At the LDA on r²SCAN+rVV10 geometries level, a vacancy of O at the 180° domain wall on (010) in polar orthorhombic (Pca21) HfO2 (with the tetragonal pattern kept and the polar layers in register, at -1% biaxial strain across the polar axis, charge +2, defect at (0.25, 0.25, 0.25) of the non-polar parent's cell, 4-fold O site, one defect per 53 Å² of wall, wall moving with oxygen staying in its cation tetrahedron) (remark: not checked against measurements; the wall slides freely from some places; uncorrected for its images' field, which can attract the wall) shows an overall barrier to wall passage through the defect, lower-barrier direction of 1.101 eV and a highest overall energy barrier for domain-wall motion past the defect in the harder direction of 1.104 eV.